First-principles data

DFT (PBEsol) predicts that grain-boundary diffusion of Al vacancies along the Σ3 (111)[11̄0] symmetric tilt boundary of CsCl-type IrAl (remark: not checked against measurements) has a segregation energy from the same defect in bulk IrAl (negative if bound) of 1.70 eV.